Ba₂Ir (space group P-3m1, trigonal) / r2SCAN+rVV10 / E_form -0.08 eV/atom
Cl₂O₇ (space group C2/c, monoclinic) / r2SCAN+D4 / E_form 0.17 eV/atom
CsMnFeTe₃ (space group Imm2, orthorhombic) / r2SCAN+rVV10 / E_form -0.59 eV/atom
TlAgF6 (space group R-3) / r2SCAN / E_form -1.54 eV/atom
ZnPt(CN)₆ (space group Fm-3m, cubic) / r2SCAN+rVV10 / E_form 0.32 eV/atom
MgNi3 (space group I4/mmm) / r2SCAN / E_form 0.00 eV/atom
KLiCa₂F₆ (space group Pmc2₁, orthorhombic) / r2SCAN / E_form -3.69 eV/atom
KCuZnAs₄ (space group I-4m2, tetragonal) / r2SCAN / E_form -0.21 eV/atom